Computed values

compound  symmetry  system  functional  remark  result
NiAl  Pm-3m  Zn on Al's site  LAK + defect scattering theory  not checked against measurements  Δρ_0/c in the dilute limit 0.439 μΩ cm per at.%
gaseous SbCl3(NH3)  -  name: amminetrichloroantimony  ωB97M-V//ωB97X-D3(BJ)  not checked against measurements  vertical ionisation energy (VIE) 9.75 eV; adiabatic ionisation energy 9.13 eV; adiabatic electron affinity EA_ad (anion fragments into a weakly bound complex) 1.67 eV; VDE of the anion (dissociated into weakly bound fragments) 3.89 eV
monoclinic (P21/c) HfO2 with Sc on 3.12% of the cation sites and Nb on 3.12% of the cation sites  -  stress-free, one quasi-random Hf30ScNbO64 cell  r2SCAN+rVV10  not checked against measurements  relative energy (polar Pca2_1 phase = 0) -44.8 meV per formula unit
amorphous SiO2 (1.4 free OH nm⁻²)  -  one impact of a neutral 50 eV Ar atom, incident at 30° from the normal, on a line that passes 1.84 Å from O 1.0 Å below the top and 1.53 Å from O 2.8 Å below the top, slab at 0 K, depths below the host's highest atom, negative above it  r2SCAN molecular dynamics  one trajectory, not a mean; a learned potential made the glass  net potential-energy increase ΔE_p after 26.4 fs 2.59 eV; net potential-energy increase ΔE_p after 30.8 fs 3.22 eV; net potential-energy increase ΔE_p after 48.3 fs 4.68 eV; net potential-energy increase ΔE_p after 69.2 fs 12.33 eV; net potential-energy increase ΔE_p after 80.6 fs 20.24 eV; net potential-energy increase ΔE_p after 93.1 fs 17.77 eV
gaseous WOI  -  name: iodooxotungsten  ωB97X-D3(BJ)  -  W–O interatomic distance 1.683 angstrom; W–I interatomic distance 2.615 angstrom; θ(I–W–O) 137 deg
gaseous Si(NEt2)  -  name: (diethylamido)silicon  ωB97M-V//ωB97X-D3(BJ)  not checked against measurements  vertical ionisation energy (VIE) 6.16 eV; adiabatic ionisation energy 5.89 eV
gaseous ZnHCl  -  name: chlorohydridozinc  ωB97M-V without VV10//ωB97X-D3(BJ)  not checked against measurements  α_iso (static, electronic) 5.90 Å^3
MoO2Cl2 + Al → MoO2Cl + AlCl reaction with all species adsorbed on Mo(111)  -  -  harmonic transition-state theory on optB88-vdW//rev-vdW-DF2  the same calculation in rev-vdW-DF2 missed its lab check on barriers  common logarithm of the rate constant of the forward reaction in s⁻¹ per site, at 200 °C and unit coverages 7.1; common logarithm of the rate constant of the forward reaction in s⁻¹ per site, at 300 °C and unit coverages 8.1; common logarithm of the rate constant of the forward reaction in s⁻¹ per site, at 400 °C and unit coverages 8.8; log₁₀(k_−1/s⁻¹), reverse step, per site with θ = 1 for each reacting adsorbate, T = 300 °C 4.8
a shorted capacitor of wurtzite Al0.67Sc0.33N (0001) between Pt(111) electrodes  -  8 cation planes thick, ordered alloy with zigzag chains of the rarer cation, fcc Pt strained to fit the film, abrupt single-domain model, with 2/3 N added for each outermost cation at its top interface, polarized away from the top interface, at the interface that the polarization points toward  r2SCAN+rVV10  not checked against measurements; an electrode reconstructed  interplanar distance from the film's interfacial cation layer to the nearest electrode plane 2.41 angstrom; buckling Δz of the first electrode plane 0.12 angstrom; total Bader charge in the interface-side half of the electrode slab -5.19 e/nm²; average atoms-in-molecules (AIM) charge q(N) of the film's outermost nitrogen -2.17 e; largest outward offset of the film's N from its terminal cation layer -0.42 angstrom
the reaction NH2* → NH* + H* on Si-terminated MnP-type RhSi(011) (axes b < a < c)  -  -  rev-vdW-DF2  -  TS N···H distance (bond cleavage) 1.60 angstrom; ν‡ (magnitude of the imaginary frequency, fixed slab) 1051 cm-1; Bader charge on the adsorbate in the transition state (net) -0.91 e; change in forward activation energy on including zero-point energy -0.19 eV
HfCl2(O2CH)⁻ + Cl dissociation channel of isolated HfCl3(O2CH)⁻  -  -  ωB97M-V//ωB97X-D3(BJ)  not checked against measurements  energy of dissociation at 0 K 5.02 eV
D019 MoRh3  P63/mmc, No. 194  -  r2SCAN  not checked against measurements  ħ²ω_p² (Drude, E ∥ a) 23.5 eV²; square of the intraband plasma energy along the c axis 25.1 eV²
the aqueous conversion of [Co(CO3)(H2O)4] (distorted octahedral, quartet, ligand bound by 2 O) to [Co(CO3)(H2O)5] (octahedral, quartet, ligand bound by 1 O)  -  balanced by liquid water; ligand, in any protonation state: carbonate  ωB97M-V/SMD//B3LYP-D4 with no outer waters  not checked against measurements  standard Gibbs energy change (ΔG°, 25 °C) 12.9 kJ/mol
a-HfO2 (6.7 OH/nm²)  -  (cyclopentadienyl)tris(dimethylamido)hafnium adsorbed on a full inhibitor layer of bis(dimethylamino)dimethylsilane (bound by SiMe2(NMe2)2 + H* → SiC4H12N* + C2H7N; 1.7 per nm²), 1.19 nm² supercell  transition-state theory on optB88-vdW//r2SCAN+rVV10  not checked against measurements; one patch of a glass that a learned potential made; with estimated vibrations  Arrhenius activation energy of molecular desorption at 250 °C 0.89 eV; decadic logarithm of the molecular desorption rate constant in s⁻¹ at 150 °C 8.4; decadic logarithm of the molecular desorption rate constant in s⁻¹ at 250 °C 10.5; decadic logarithm of the molecular desorption rate constant in s⁻¹ at 350 °C 11.9
the intermediate in the aqueous cleavage of the Si-H bond of Si(OSiH3)3-H (a cluster model of silicon's native oxide) by acid hydrolysis with H3O⁺  -  3 further explicit waters, etchant at 1 mol/L, associative path; at this point: adduct  ωB97M-V/SMD//B3LYP-D4  -  Si–H(leaving group) Wiberg bond index 0.83; net atomic charge of the silicon centre from intrinsic atomic orbitals 1.62 e; partial charge on the leaving hydrogen from intrinsic atomic orbital analysis -0.21 e
isolated system of one neutral boron atom and one neutral rhodium atom  -  lowest-lying state found, classical elastic scattering, repulsive part of the interaction, B initially at rest, vs. Rh lab kinetic energy  scalar-relativistic r2SCAN  not checked against measurements  nuclear stopping cross-section S_n(E) at E = 1052 eV 407 eV Å²; nuclear stopping cross-section S_n(E) at E = 3156 eV 729 eV Å²; nuclear stopping cross-section S_n(E) at E = 10519 eV 1120 eV Å²; nuclear stopping cross-section S_n(E) at E = 31558 eV 1460 eV Å²